Calculated properties

We ran r2SCAN meta-GGA on ordered V3Sb0.5P0.5 [Pmna] and found that its shear modulus is 109 GPa and its E is 277 GPa.
When CsFeP2O7 [P21/c] is calculated with r²SCAN+U, the largest local moment is 4.09 μ_B, the μ0M is 0.00 T and the E(lowest non-FM order) − E(FM) is -13 meV per magnetic atom.